Se_As in IrSbAs (P2_1/c) (optimal growth conditions for forming the defect) was studied in r2SCAN with HSE06 band edges (remark: further charges may be stable), where its formation energy (charge +1, Fermi level at VBM) equals -0.18 eV, its formation energy (charge 0, Fermi level at VBM) equals 0.74 eV and its formation energy (charge -1, Fermi level at VBM) equals 1.62 eV.
Ti_In in In2TiO5 (Pnma) (crystallographic site 4c, frac. coords. [0.17, 0.25, 0.74]) was studied in HSE06 (remark: further charges may be stable), where its transition level ε(+/0) measured from the VBM equals 3.16 eV and its transition level ε(+/0) measured down from the CBM equals 0.53 eV.
Mg_Al in GaAlN2 (P3m1) was studied in r2SCAN with HSE06 band edges (remark: further charges may be stable), where its unpaired electron count at charge 0 equals 1 and its unpaired electron count at charge -1 equals 0.00.
Within r2SCAN with HSE06 band edges, Ni_Ta in baddeleyite-type TaON (optimal growth conditions for forming the defect) (remark: further charges may be stable) is found to have a formation energy (charge -3, Fermi level at VBM) of 11.46 eV.
Interstitial phosphorus diffusion in BN (zinc-blende, q = -1) was studied in RPA+ on r2SCAN's orbitals (remark: The r2SCAN search in the smaller supercell gave a path whose top lies 0.3 eV above this path's highest saddle in that same cell; this method missed its lab check), where its 3D migration barrier equals 5.74 eV.
Sr2Au2Bi (010) (Cmmm) (outermost layer Bi, subsurface Sr) was studied in r2SCAN+rVV10, where its workfunction equals 4.51 eV.
In_i in In6MoO12 (R-3) was studied in r2SCAN with HSE06 band edges (remark: further charges may be stable), where its transition level ε(3+/2+) measured from the VBM equals 2.68 eV and its transition level ε(3+/2+) measured down from the CBM equals 0.98 eV.
Within r2SCAN+rVV10 with HSE06 band edges, P vacancy in CuP2Se (Pbca) (site 8c at 0.2 0.52 1.0) (remark: further charges may be stable) is found to have a transition level ε(−/2−) measured from the VBM of 1.19 eV and a transition level ε(−/2−) measured down from the CBM of 0.27 eV.
CaCrNiAs2 (I-4m2) was studied in r²SCAN, where its nearest-neighbour bond length d(Cr–As) equals 2.40 Å, its nearest-neighbour bond length d(Ni–As) equals 2.40 Å and its nearest-neighbour bond length d(Ca–As) equals 3.18 Å.
BaAg2CuV2O8 (001) (P-1) (outermost layer half a layer of Cu, subsurface O, O, Ag, O, V, O and Ba, from the bulk band edges) was studied in HSE06, where its ionization energy equals 6.68 eV.
Within r²SCAN, Sr3Zn3Al (010) (C2/m) (outermost layer Sr3Zn3Al, subsurface Sr3Zn3Al) is found to have a surface relaxation Δz of the outer Al atoms (relative to the slab center, outward positive) of -0.12 Å.
Within r2SCAN+rVV10, Cd4Te3Se (110) (P-43m) (outermost layer Cd, subsurface 2 Te, from the bulk band edges) is found to have an ionization energy of 5.63 eV.